First-principles data

Crystal & Symmetry & Method & Remark & Excess of the least direct gap over the band gap by DD-r2SCANH [eV] \\
\hline
pyrochlore Bi2Sn2O7 & Fd-3m, #227 & DD-r2SCANH with spin-orbit coupling & - & 0.31 \\
Ca2HgSe3 & C2/c, #15 & DD-r2SCANH with spin-orbit coupling & - & 0.18 \\
Sb4Se3S3 & P21/m & DD-r2SCANH with spin-orbit coupling & - & 0.11 \\
La2MoO6 & I4_1/acd, #142 & DD-r2SCANH with spin-orbit coupling & - & 0.13 \\
monoclinic SrAl2O4 & - & DD-r2SCANH with spin-orbit coupling & - & 0.08 \\
rhombohedral InSe & - & DD-r2SCANH with spin-orbit coupling & - & 0.00 \\
Zn(IO3)2·2H2O & P-1, #2 & DD-r2SCANH with spin-orbit coupling & - & 0.36 \\
Rb6AlSb3 & P21/m & DD-r2SCANH with spin-orbit coupling & - & 0.13 \\
BaZr(BO3)2 & R-3, #148 & DD-r2SCANH with spin-orbit coupling & - & 0.00 \\
Al2Si2O7 & P21/c & DD-r2SCANH & - & 0.04 \\
SrCaMgSi2O7 & P2_1, #4 & DD-r2SCANH with spin-orbit coupling & - & 0.38 \\
inverse perovskite LiSrH3 & Pm-3m & DD-r2SCANH with spin-orbit coupling & - & 1.16 \\
AgIn5Te8 & P-42m, #111 & DD-r2SCANH with spin-orbit coupling & - & 0.00 \\
ordered Mg0.75Cd0.25Te & P-4m2, #115 & DD-r2SCANH with spin-orbit coupling & - & 0.00 \\
HfZr2Se6 & P-3m1, #164 & DD-r2SCANH with spin-orbit coupling & - & 0.75 \\
GaAl2P3 & Cc & DD-r2SCANH with spin-orbit coupling & - & 0.37 \\
red ZnP2 & - & DD-r2SCANH with spin-orbit coupling & - & 0.12 \\
Ba3Ge2B6O16 & P-1, #2 & DD-r2SCANH with spin-orbit coupling & - & 0.10 \\
Sr6ScAl(BO3)6 & R-3, #148 & DD-r2SCANH with spin-orbit coupling & - & 0.05 \\
AgBi5Nb4O18 & Cm & DD-r2SCANH with spin-orbit coupling & - & 0.20 \\
KSmSe2 & R-3m, #166 & DD-r2SCANH & 4f levels left out & 0.73 \\
Ca3Al2O6 & I4/mmm & DD-r2SCANH & - & 0.15 \\
rhombohedral C60 polymer (C) & R-3m & DD-r2SCANH & - & 0.13 \\
AgCd2AlO4 & I-42m, #121 & DD-r2SCANH with spin-orbit coupling & - & 0.41 \\
MgMoO4 & P-1, #2 & DD-r2SCANH with spin-orbit coupling & - & 0.05 \\
Li2Nb4O11 & C2/c, #15 & DD-r2SCANH with spin-orbit coupling & - & 0.26 \\
NaHg2O2I & P6222 & DD-r2SCANH with spin-orbit coupling & - & 0.33 \\
LaSb3S6 & P2_1/m, #11 & DD-r2SCANH with spin-orbit coupling & - & 0.02 \\
paraelectric LiNbO3 & R-3c, #167 & DD-r2SCANH with spin-orbit coupling & - & 0.06 \\
Cd3BeTe4 & I-42m & DD-r2SCANH with spin-orbit coupling & - & 0.00 \\
Rb2GeTeO6 & R3, #146 & DD-r2SCANH with spin-orbit coupling & - & 0.18 \\
ordered Hf0.5Zr0.5O2 & P2_1/c, #14 & DD-r2SCANH with spin-orbit coupling & - & 0.00 \\